{"compound": "ScGe2SbTe6", "space_group": "R3, no. 146", "method": "r²SCAN+rVV10", "volumetric mass density [g/cc]": 5.59, "decomposition energy (negative if stable) [meV atom⁻¹]": -14, "E_coh [eV/atom]": 3.46}
{"compound": "Ti6NbVCN7", "space_group": "R3m, no. 160", "method": "r2SCAN", "volumetric mass density [g/cc]": 5.84, "E_coh [eV/atom]": 6.69, "density of states at the Fermi level [per eV per atom]": 0.428}
{"compound": "ZnGa2GeP4", "space_group": "I-42m, no. 121", "method": "r2SCAN", "volumetric mass density [g/cc]": 4.15, "decomposition energy (negative if stable) [meV atom⁻¹]": 1, "E_coh [eV/atom]": 3.48}
{"compound": "FePdO2", "space_group": "R-3m, no. 166", "method": "r²SCAN+U", "volumetric mass density [g/cc]": 6.87, "decomposition energy (negative if stable) [meV atom⁻¹]": 63, "density of states at the Fermi level [per eV per atom]": 0.13}
{"compound": "SrTl4Te", "space_group": "Cmcm, no. 63", "method": "PBEsol", "volumetric mass density [g/cc]": 8.95, "decomposition energy (negative if stable) [meV atom⁻¹]": 104, "density of states at the Fermi level [per eV per atom]": 0.35}
{"compound": "chalcopyrite zinc tin nitride", "method": "r²SCAN+rVV10", "volumetric mass density [g/cc]": 6.59, "decomposition energy (negative if stable) [meV atom⁻¹]": 7, "E_coh [eV/atom]": 3.83}
{"compound": "GeSe2", "space_group": "P21/c", "method": "r²SCAN+rVV10", "volumetric mass density [g/cc]": 4.63, "decomposition energy (negative if stable) [meV atom⁻¹]": 10, "E_coh [eV/atom]": 3.45, "expt.": "GeSe2 (amorphous): density 4.22 g/cm³; GeSe2 (phase not stated): cohesive energy 3.14 eV per atom (heats of formation)"}
{"compound": "SrCa(O2)2", "space_group": "C2/m", "method": "r²SCAN+rVV10", "volumetric mass density [g/cc]": 3.86, "decomposition energy (negative if stable) [meV atom⁻¹]": 40, "E_coh [eV/atom]": 4.75}
{"compound": "BaSrPbSi3O9", "space_group": "P-1", "method": "r2SCAN", "volumetric mass density [g/cc]": 4.79, "decomposition energy (negative if stable) [meV atom⁻¹]": 21, "E_coh [eV/atom]": 6.03}
{"compound": "Mo2I", "space_group": "P-3m1, no. 164", "method": "r2SCAN", "volumetric mass density [g/cc]": 9.21, "decomposition energy (negative if stable) [meV atom⁻¹]": 1562, "E_coh [eV/atom]": 2.85, "density of states at the Fermi level [per eV per atom]": 0.86}
{"compound": "La5Pb2Ge2", "space_group": "Cmce", "method": "r2SCAN", "volumetric mass density [g/cc]": 7.27, "decomposition energy (negative if stable) [meV atom⁻¹]": 36, "E_coh [eV/atom]": 4.54, "density of states at the Fermi level [per eV per atom]": 0.42}
{"compound": "InTeI", "space_group": "P3m1, no. 156", "method": "r²SCAN+rVV10", "volumetric mass density [g/cc]": 5.16, "decomposition energy (negative if stable) [meV atom⁻¹]": 23, "E_coh [eV/atom]": 2.71, "expt.": "InTeI (monoclinic, P21/c): density 5.07 g/cm³ (experimental density, not X-ray)"}
{"compound": "Na3GaV2O4", "space_group": "R-3m, no. 166", "method": "r2SCAN", "volumetric mass density [g/cc]": 4.08, "decomposition energy (negative if stable) [meV atom⁻¹]": 64, "E_coh [eV/atom]": 4.57, "density of states at the Fermi level [per eV per atom]": 0.23}
{"compound": "Cs5Tl3Ni8Cr12O48", "space_group": "R3", "method": "r²SCAN+U", "volumetric mass density [g/cc]": 4.67, "decomposition energy (negative if stable) [meV atom⁻¹]": -4}
{"compound": "Ti3Ge", "space_group": "Pm-3m, no. 221", "method": "r²SCAN+rVV10", "volumetric mass density [g/cc]": 5.67, "decomposition energy (negative if stable) [meV atom⁻¹]": 87, "E_coh [eV/atom]": 5.13, "density of states at the Fermi level [per eV per atom]": 0.83}
{"compound": "V4Be2C5", "space_group": "P-3m1", "system": "no spin", "method": "r2SCAN", "volumetric mass density [g/cc]": 5.12, "E_coh [eV/atom]": 6.30, "density of states at the Fermi level [per eV per atom]": 0.262}
{"compound": "Fe4CoNi2", "space_group": "R-3m, no. 166", "method": "r2SCAN", "volumetric mass density [g/cc]": 8.30, "decomposition energy (negative if stable) [meV atom⁻¹]": 68, "E_coh [eV/atom]": 4.72, "density of states at the Fermi level [per eV per atom]": 0.88}
{"compound": "PbYBi3Si3O13", "space_group": "P63, no. 173", "method": "r2SCAN", "volumetric mass density [g/cc]": 6.98, "decomposition energy (negative if stable) [meV atom⁻¹]": 15, "E_coh [eV/atom]": 5.48}
{"compound": "In2MoO6", "space_group": "Pbcn, no. 60", "method": "r2SCAN", "volumetric mass density [g/cc]": 6.44, "decomposition energy (negative if stable) [meV atom⁻¹]": 47, "E_coh [eV/atom]": 4.96}
{"compound": "Pd2PoTe", "space_group": "P-6m2, no. 187", "method": "PBEsol", "volumetric mass density [g/cc]": 10.42, "decomposition energy (negative if stable) [meV atom⁻¹]": 4, "density of states at the Fermi level [per eV per atom]": 0.49}
{"compound": "BaFe2O4", "space_group": "P21/c", "method": "r²SCAN+U", "volumetric mass density [g/cc]": 4.71, "decomposition energy (negative if stable) [meV atom⁻¹]": 9, "expt.": "BaFe2O4 (hexagonal, P63/mmc): density 4.78 g/cm³ (298 K, X-ray)"}
{"compound": "Sc3SbTe2", "space_group": "Cmcm, no. 63", "method": "r²SCAN+rVV10", "volumetric mass density [g/cc]": 5.55, "decomposition energy (negative if stable) [meV atom⁻¹]": -6, "E_coh [eV/atom]": 4.73, "density of states at the Fermi level [per eV per atom]": 0.49}
{"compound": "Sc3C4", "space_group": "I4/m, no. 87", "method": "PBEsol", "volumetric mass density [g/cc]": 3.68, "decomposition energy (negative if stable) [meV atom⁻¹]": 25, "density of states at the Fermi level [per eV per atom]": 0.32}
{"compound": "scandium disilicate", "space_group": "P-1, no. 2", "method": "r²SCAN+rVV10", "volumetric mass density [g/cc]": 3.65, "E_coh [eV/atom]": 6.88, "expt.": "Sc2Si2O7 (thortveitite, C2/m): density 3.3 g/cm³"}